{"compound": "bare W(110) versus amorphous Si3N4 with surface densities of 4.3 nm⁻² NH2 and 4.3 nm⁻² NH", "system": "initial uptake of bis(tert-butylimido)bis(dimethylamido)molybdenum after the inhibitor butanal (100 Pa; a full layer wherever it stays), partial pressure of the precursor: 10 Pa", "method": "transition-state theory on optB88-vdW//r2SCAN+rVV10 (no better than guessing on published processes)", "remark": "r2SCAN+rVV10 missed its lab check on sticking probabilities; first steps on ideal surfaces, not a film's selectivity; one patch of a glass that a learned potential made; the slab has a lower form; this approach missed its lab check on selectivity; uptake on W(110) is rough", "log10(R_W(110)/R_Si3N4) for uptake at 150 °C": -43.2, "log10(R_W(110)/R_Si3N4) for uptake at 250 °C": -35.2, "log10(R_W(110)/R_Si3N4) for uptake at 350 °C": -30.3}